Relaxed structures from a DFT study of the aqueous cleavage of the Hf-N bond of HfF3-NHHf(OH)3 (a cluster model of the oxidised surface of a nitride of Hf) by HCl; 3 further explicit waters, its parts already together

They can include metastable forms and fragments. Learned potentials proposed many of the starting structures.

The reactants' complex (1 Cl, 3 F, 11 H, 2 Hf, 1 N and 6 O atoms, singlet), relaxed in B3LYP-D4 in a continuum of water:
24
pbc="F F F"
O 0.458 2.427 0.52
Hf -0.015 1.246 -1.076
O 0.628 2.402 -2.542
O -1.893 0.952 -0.419
N 1.348 -0.262 -0.193
Hf 0.698 -1.389 1.707
F -0.096 -1.862 3.463
F 0.912 -3.192 0.947
F 2.566 -1.306 2.345
Cl -1.871 -2.929 -1.762
O 0.314 0.684 2.4
O -0.495 -0.37 -2.562
O -1.336 -1.393 0.799
H 1.214 3.031 0.54
H 0.2 3.095 -3.064
H -2.438 1.633 0
H 1.565 -0.989 -0.885
H -1.697 -0.512 0.502
H 0.375 1.476 1.761
H -0.359 0.879 3.071
H -0.95 -1.232 -2.317
H 0.131 -0.571 -3.276
H -1.506 -2.001 0.021
H 2.247 0.184 0.023

The products' complex (1 Cl, 3 F, 11 H, 2 Hf, 1 N and 6 O atoms, singlet), relaxed in B3LYP-D4 in a continuum of water:
24
pbc="F F F"
O -1.233 0.22 1.641
Hf 0.135 1.554 0.841
O 1.73 0.446 1.235
O -0.704 1.252 -1.009
N 1.488 3.064 -0.389
Hf -0.056 -2.942 -0.759
F -1.795 -3.858 -1.08
F 0.737 -4.425 0.274
F 1.502 -1.689 -0.542
Cl 0.826 -3.702 -2.951
O -0.805 -2.224 1.183
O -0.083 3.054 2.139
O -1.111 -1.191 -1.571
H -2.18 0.415 1.687
H 1.826 -0.356 0.683
H -0.532 1.799 -1.788
H 2.237 3.452 0.193
H -2.042 -1.272 -1.832
H 1.943 2.629 -1.197
H -0.476 -2.624 2.003
H -1.001 -1.218 1.376
H -0.434 3.941 1.977
H -0.933 -0.193 -1.366
H 0.961 3.866 -0.75

An intermediate (1 Cl, 3 F, 11 H, 2 Hf, 1 N and 6 O atoms, singlet), relaxed in B3LYP-D4 in a continuum of water:
24
pbc="F F F"
O -0.343 -1.251 -2.639
Hf 0.632 0.37 -1.281
O 2.416 -0.371 -1.552
O 1.17 1.813 0.081
N -0.068 -1.156 0.266
Hf -0.721 -0.795 2.393
F -1.674 -2.526 2.442
F 1.02 -1.549 2.982
F -2.268 0.181 1.502
Cl -1.489 -0.184 4.705
O 0.264 1.202 2.377
O -1.53 0.992 -0.886
O 0.405 1.49 -2.94
H -0.206 -2.199 -2.473
H 3.284 -0.77 -1.651
H 2.097 2.084 0.139
H 0.684 -1.854 0.304
H 0.896 1.437 3.073
H -0.223 -1.124 -3.595
H 0.664 1.509 1.478
H -1.809 1.886 -1.14
H -1.93 0.794 -0.004
H -0.407 1.679 -3.428
H -0.863 -1.656 -0.151
